formula  space group  method  result
orthorhombic Ba₄Fe₃O₇  Immm  r²SCAN+U  maximum magnetic moment on an individual atom 3.40 μ_B; μ_0M_s 0.00 T; energy by which FM order is favored over the best competing order -94 meV per magnetic atom
hexagonal Sc₃Pt₃BeSi₂  P6̄2m  r2SCAN meta-GGA  mass per unit volume 9.26 g/cc; formation energy with respect to competing phases 5 meV atom⁻¹; atomisation energy per atom 5.86 eV per atom; total DOS at the Fermi energy 0.47 per eV per atom